Si, (V_Si–N_Si) defect complex, lowest-energy configuration for each charge state
functional: DFT-r2SCAN
E(0/+) - E_VBM: 0.05 eV
pressure coefficient of the (+1/0) charge transition level with respect to the valence band edge: -30 meV/GPa
d(EC − ET)/dp, +1/0 level: 12 meV/GPa

trigonal YOF, Nᵢ center
functional: G₀W₀@r²SCAN + r²SCAN relaxation energies
remark: a lower state may be missing; the host's gap may be too narrow; not converged with the cell's size; not checked against measurements
E(+/2+) - E_VBM: 2.34 eV
E(-/+) - E_VBM: 3.44 eV

beta-Si3N4 [P63/m], interstitial O next to interstitial O, in its lowest form at each charge
functional: DFT-HSE06
remark: not checked against measurements
E(-/0) - E_VBM: 1.95 eV
pressure coefficient of the (0/-1) charge transition level with respect to the valence band edge: -7 meV/GPa
d(EC − ET)/dp, 0/-1 level: 20 meV/GPa

Ti on Hf's site in free-standing monolayer 1T-HfS2
functional: dielectric-dependent range-separated hybrid r²SCAN
remark: such values missed their lab check
E(-/0) - E_VBM: 2.14 eV
E_CBM - E(-/0): 0.92 eV
Fermi-level position of the 0/-1 charge-state transition, with the vacuum level as zero: -5.36 eV

an adatom of F on free-standing monolayer h-BN
functional: dielectric-dependent range-separated hybrid r²SCAN
remark: depends on the cell's size; such values missed their lab check
E(0/+) - E_VBM: 0.20 eV
Fermi-level position of the +1/0 charge-state transition, with the vacuum level as zero: -7.65 eV

InN, Tiᵢ center
functional: DD-RSH-CAM + a hydrogenic model with r²SCAN's band mass
remark: an unsure finite-size correction; a lower state may be missing; less sure for a partly filled d or f shell; this method missed its lab check
E(3+/4+) - E_VBM: 0.60 eV
E_CBM - E(3+/4+): 0.09 eV
E(2+/3+) - E_VBM: 0.63 eV
E_CBM - E(2+/3+): 0.05 eV
E(+/2+) - E_VBM: 0.66 eV
E_CBM - E(+/2+): 0.02 eV

α-quartz SiO₂ [P3₂21], (V_O–Hf_Si) defect complex, spin state with total moment 0 μB for defect charge 0 and 1 μB for defect charge -1
functional: HISS
remark: the same atoms are lower as another defect; this method missed its lab check
E(-/0) - E_VBM: 7.84 eV
E_CBM - E(-/0): 1.13 eV

4H-SiC, (V_C–Ti_Si) defect complex, hk configuration, C(h) and Si(k) sites, total magnetic moment 0 μ_B for q = +2 and 1 μ_B for q = +1
functional: HISS
remark: this method missed its lab check
E(+/2+) - E_VBM: 1.14 eV
E_CBM - E(+/2+): 2.55 eV

Pb substitutional at the Sn site of freestanding single-layer 1T-SnS₂
functional: r²SCAN+rVV10 + spin-orbit coupling
remark: such values missed their lab check
E(0/2+) - E_VBM: -0.32 eV
E_CBM - E(0/2+): 2.27 eV
Fermi-level position of the +2/0 charge-state transition, with the vacuum level as zero: -7.43 eV

cubic In₂O₃, Nᵢ center, lowest-energy configuration for each charge state
functional: DFT-r2SCAN
remark: not checked against measurements
E(2+/3+) - E_VBM: 0.27 eV
pressure coefficient of the (+3/+2) charge transition level with respect to the valence band edge: -31 meV/GPa
d(EC − ET)/dp, +3/+2 level: 64 meV/GPa

A-La₂O₃, Tiᵢ center
functional: DD-RSH-CAM
remark: a lower state may be missing; less sure for a partly filled d or f shell; r2SCAN misplaces the host's 4f levels; a charge may not be stable; the host's gap may be too wide; this method missed its lab check
E(0/+) - E_VBM: 5.57 eV
E_CBM - E(0/+): 0.71 eV
E(-/0) - E_VBM: 5.64 eV
E_CBM - E(-/0): 0.65 eV
E(2-/-) - E_VBM: 5.80 eV
E_CBM - E(2-/-): 0.48 eV

alpha-Al₂O₃, Mg_Al center, lowest-energy configuration for each charge state
functional: DD-r²SCAN
remark: not checked against measurements
E(0/+) - E_VBM: 1.23 eV
pressure coefficient of the (+1/0) charge transition level with respect to the valence band edge: -12 meV/GPa
d(EC − ET)/dp, +1/0 level: 62 meV/GPa

N_O defect in a free-standing SnO monolayer
functional: r²SCAN+rVV10
remark: such values missed their lab check
E(0/+) - E_VBM: -0.05 eV
E_CBM - E(0/+): 3.47 eV
Fermi-level position of the +1/0 charge-state transition, with the vacuum level as zero: -5.90 eV
E(-/0) - E_VBM: 1.16 eV
E_CBM - E(-/0): 2.26 eV
Fermi-level position of the 0/-1 charge-state transition, with the vacuum level as zero: -4.69 eV

N2 on S's site in free-standing monolayer 2H-WS2
functional: dielectric-dependent range-separated hybrid r²SCAN
remark: the same atoms are lower as another defect; such values missed their lab check
E(0/+) - E_VBM: 0.42 eV
E_CBM - E(0/+): 2.51 eV
Fermi-level position of the +1/0 charge-state transition, with the vacuum level as zero: -6.01 eV
E(-/0) - E_VBM: 2.71 eV
E_CBM - E(-/0): 0.21 eV
Fermi-level position of the 0/-1 charge-state transition, with the vacuum level as zero: -3.72 eV

Ni substituting for Mo in free-standing monolayer 2H-MoSe₂
functional: rev-vdW-DF2
remark: such values missed their lab check
E(2-/-) - E_VBM: 1.79 eV
E_CBM - E(2-/-): -0.30 eV
Fermi-level position of the -1/-2 charge-state transition, with the vacuum level as zero: -3.74 eV

GaN, Ru_Ga center
functional: r²SCAN with HSE06 band edges + a polaron self-interaction correction
remark: less sure for a partly filled d or f shell; the host's gap may be too narrow
E(0/+) - E_VBM: 2.36 eV
E_CBM - E(0/+): 0.86 eV

B-Ta2O5 [C2/c], interstitial K
functional: DFT-HSE06
remark: a lower state may be missing; a less sure level; may be too deep; the carriers may be the host's own; the host's gap is unsure; this method missed its lab check
E(0/+) - E_VBM: 4.58 eV
E_CBM - E(0/+): 0.18 eV

monoclinic ZrO₂, (Hᵢ–Cl_O) defect complex, lowest-energy configuration for each charge state
functional: DD-r²SCAN
remark: not checked against measurements
E(-/0) - E_VBM: 5.41 eV
pressure coefficient of the (0/-1) charge transition level with respect to the valence band edge: 21 meV/GPa
d(EC − ET)/dp, 0/-1 level: -19 meV/GPa

NH2 on S's site in free-standing monolayer 2H-MoS2
functional: dielectric-dependent range-separated hybrid r²SCAN
remark: such values missed their lab check
E(0/+) - E_VBM: 1.15 eV
E_CBM - E(0/+): 1.61 eV
Fermi-level position of the +1/0 charge-state transition, with the vacuum level as zero: -5.51 eV
E(-/0) - E_VBM: 2.49 eV
E_CBM - E(-/0): 0.26 eV
Fermi-level position of the 0/-1 charge-state transition, with the vacuum level as zero: -4.17 eV

InGaZnO₄ [P2/m], (V_In–Hf_In) defect complex, ordered cation arrangement, most stable geometry at each charge q
functional: HSEsol
remark: not checked against measurements
E(2-/-) - E_VBM: 1.15 eV
pressure coefficient of the (-1/-2) charge transition level with respect to the valence band edge: -5 meV/GPa
d(EC − ET)/dp, -1/-2 level: 27 meV/GPa

ferroelectric LiNbO3 [R3c], Al on Li's site
functional: DFT-HSE06
remark: the host's gap is unsure
E(+/2+) - E_VBM: 4.59 eV
E_CBM - E(+/2+): 0.64 eV

c-BP, Cu on B's site
functional: DD-RSH-CAM
remark: less sure for a partly filled d or f shell; this method missed its lab check
E(0/+) - E_VBM: 0.38 eV
E_CBM - E(0/+): 1.57 eV
E(-/0) - E_VBM: 0.81 eV
E_CBM - E(-/0): 1.15 eV
E(2-/-) - E_VBM: 1.60 eV
E_CBM - E(2-/-): 0.35 eV

Mo on an inner site of N in free-standing monolayer MoSi2N4
functional: rev-vdW-DF2
remark: such values missed their lab check
E(0/+) - E_VBM: 0.07 eV
E_CBM - E(0/+): 1.69 eV
Fermi-level position of the +1/0 charge-state transition, with the vacuum level as zero: -5.51 eV
E(-/0) - E_VBM: 1.40 eV
E_CBM - E(-/0): 0.36 eV
Fermi-level position of the 0/-1 charge-state transition, with the vacuum level as zero: -4.18 eV

oxygen substituting for sulfur in a free-standing black-phosphorus-like puckered SnS monolayer
functional: DFT-HSE06
remark: the defect holds the carrier little better than the perfect sheet does; the carrier is lower when delocalised; one charge is never the lowest in HSE06 (negative U); such values missed their lab check
E(-/0) - E_VBM: 2.42 eV
E_CBM - E(-/0): -0.19 eV
Fermi-level position of the 0/-1 charge-state transition, with the vacuum level as zero: -2.79 eV

monoclinic HfO2 [P21/c], Li on Hf's site
functional: DD-RSH-CAM
E(3-/-) - E_VBM: 2.40 eV
E_CBM - E(3-/-): 4.38 eV

zinc-blende SiGe [F-43m], interstitial C, an ordered alloy, in its lowest form at each charge
functional: DD-r²SCAN
remark: not checked against measurements
E(0/+) - E_VBM: 0.24 eV
pressure coefficient of the (+1/0) charge transition level with respect to the valence band edge: -9 meV/GPa
d(EC − ET)/dp, +1/0 level: -7 meV/GPa

2H-WSe₂, Sb_W center
functional: DD-RSH-CAM
remark: a charge may not be stable; this method missed its lab check
E(2-/-) - E_VBM: 1.42 eV
E_CBM - E(2-/-): 0.09 eV

tetragonal MgF₂, Sn_Mg center
functional: r²SCAN with HSE06 band edges
remark: a charge may not be stable; the host's gap may be too narrow
E(0/+) - E_VBM: 4.49 eV
E_CBM - E(0/+): 4.98 eV

ZnTe [F-43m], Ge on Te's site
functional: DFT-HSE06
remark: spin-orbit coupling matters here, and is left out
E(0/+) - E_VBM: 0.32 eV
E_CBM - E(0/+): 2.00 eV
E(-/0) - E_VBM: 0.60 eV
E_CBM - E(-/0): 1.72 eV
E(2-/-) - E_VBM: 1.21 eV
E_CBM - E(2-/-): 1.11 eV

zinc-blende AlAs [F-43m], As on Al's site, in its lowest form at each charge
functional: DFT-HSE06
remark: not checked against measurements
E(+/2+) - E_VBM: 0.68 eV
pressure coefficient of the (+2/+1) charge transition level with respect to the valence band edge: 18 meV/GPa
d(EC − ET)/dp, +2/+1 level: -40 meV/GPa

rutile TiO2 [P42/mnm], interstitial Cr
functional: r²SCAN with HSE06 band edges
remark: a lower state may be missing; less sure for a partly filled d or f shell; an unsure finite-size correction; the host's gap is unsure
E(4+/6+) - E_VBM: 0.98 eV
E_CBM - E(4+/6+): 2.40 eV

Ru atom inserted into amorphous HfAl₂O₅, most stable site in each amorphous cell, cell-averaged
functional: PBEsol on r²SCAN geometries
remark: not checked against measurements; a learned potential made the glass
E(0/2+) - E_VBM: 2.52 eV
E(-/0) - E_VBM: 3.27 eV